{"compound": "Ga4Co3Fe", "space_group": "P4/mmm, No. 123", "system": "(100) surface, outermost layer FeCo3, subsurface 4 Ga and, on the other side, outermost layer 4 Ga, subsurface FeCo3", "method": "DFT (r2SCAN)", "average surface energy of the two slab faces [J m-2]": 2.19, "average tensile surface stress (τ11 + τ22)/2 [N/m]": 2.1}
{"compound": "Rh5Ca2B4", "space_group": "Fmmm, No. 69", "system": "(010) surface, outermost layer Ca2Rh, subsurface 2 B and, on the other side, outermost layer 2 B, subsurface 4 Rh", "method": "DFT (r2SCAN)", "average surface energy of the two slab faces [J m-2]": 1.74, "average tensile surface stress (τ11 + τ22)/2 [N/m]": 0.0}